a-InGaZnO4 cooled at a rate of 270 × 10¹² K/s, Ga atom (bonded to 4 O at 1.78 to 1.90 Å), defect-free, melt-quenched sample 5; LAK on r²SCAN geometries (remark: such values missed their lab check; a learned potential made the glass); nuclear quadrupole coupling constant C_Q of ⁷¹Ga: -21.8 MHz